compound & space group & system & method & remark & result \\
\hline
trigonal Hf$_4$ZrNbN$_6$ & P3m1, No. 156 & +3% (0001) biaxial strain, out-of-plane dimension fixed & PET-OMat-S (machine-learned potential) & - & strain energy 35.43 meV per atom; avg. in-plane stress (+ = tension) 15.33 GPa \\
tetragonal PtCd$_2$Zn & P4/mmm, No. 123 & -2% uniaxial deformation along [001] & SevenNet-l3i5 (machine-learned potential) & - & strain energy 2.053 meV per atom; uniaxial stress (+ tensile, − compressive) -1.922 GPa \\
orthorhombic InAlAsBi & Pmm2, No. 25 & biaxially strained by -3% in the (100) plane & PBEsol & - & strain energy 16.09 meV per atom; avg. in-plane stress (+ = tension) -2.862 GPa \\
CaZn2Cu3 & Cmmm & -3% uniaxial strain along [100] & PBEsol & - & strain energy 4.757 meV per atom; uniaxial stress (+ tensile, − compressive) -3.128 GPa \\
Al4HfZrC5 & R3m & -2.4% biaxial strain in the (0001) plane & PET-OMat-S (machine-learned potential) & - & strain energy 20.60 meV per atom; avg. in-plane stress (+ = tension) -11.91 GPa \\
monoclinic LaTaO4 & P21/c & -0.5% uniaxial strain along [010] & PET-OMAD-S (machine-learned potential) & doubtful: it relaxed to a cell whose proportions differ from the given one's by over 8% & strain energy 0.123 meV per atom; uniaxial stress (+ tensile, − compressive) -0.626 GPa \\
hexagonal HfMoS$_4$ & P-6m2, No. 187 & biaxially strained by -1.5% in the (0001) plane & PBE+D3(BJ) & - & strain energy 6.863 meV per atom; avg. in-plane stress (+ = tension) -3.746 GPa \\
orthorhombic Ta$_2$O$_5$ & Cmmm, No. 65 & +2.25% (001) biaxial strain, out-of-plane dimension fixed & r2SCAN & - & strain energy 24.85 meV per atom; avg. in-plane stress (+ = tension) 12.09 GPa \\
orthorhombic ordered Ge$_{0.25}$Si$_{0.75}$ & Fmm2, No. 42 & +2% (100) biaxial strain, out-of-plane dimension fixed & GFN1-xTB (tight binding) & - & strain energy 9.179 meV per atom; avg. in-plane stress (+ = tension) 2.932 GPa \\
orthorhombic ordered Sn$_{0.5}$Ge$_{0.25}$Si$_{0.25}$ & Pmm2, No. 25 & -1% uniaxial deformation along [001] & PBE & - & strain energy 0.564 meV per atom; uniaxial stress (+ tensile, − compressive) -0.600 GPa \\
monoclinic InGa$_5$PAs$_5$ & Cm, No. 8 & biaxially strained by +1.5% in the (010) plane & PBE & - & strain energy 3.967 meV per atom; avg. in-plane stress (+ = tension) 1.846 GPa \\
2H-WSSe & P6$_3$mc, No. 186 & +2% (0001) biaxial strain, out-of-plane dimension fixed & PET-OMat-S+D3(BJ) (machine-learned potential) & - & strain energy 11.68 meV per atom; avg. in-plane stress (+ = tension) 4.832 GPa \\
rhombohedral Zn$_3$InAlO$_6$ & R3m, No. 160 & [0001] axis strained by +2%, remaining dimensions unchanged & PET-MAD-S 1.6 (machine-learned potential) & - & strain energy 3.933 meV per atom; uniaxial stress (+ tensile, − compressive) 5.438 GPa \\
tetragonal MgCoNi$_2$C & P4/mmm, No. 123 & shear strain of +1.5% between the [100] and [001] directions & PBE & doubtful: it includes the strain energy of another functional's geometry & strain energy 0.677 meV per atom \\
Hf2ZrS3Se3 & P3m1 & +1.5% biaxial strain in the (0001) plane & PET-MAD-S 1.6+D3(BJ) (machine-learned potential) & - & strain energy 4.652 meV per atom; avg. in-plane stress (+ = tension) 2.041 GPa \\
trigonal Ba$_3$SrNb$_2$O$_9$ & P-3m1, No. 164 & -1% uniaxial deformation along [0001] & PET-MAD-S 1.6 (machine-learned potential) & - & strain energy 0.342 meV per atom; uniaxial stress (+ tensile, − compressive) -0.694 GPa \\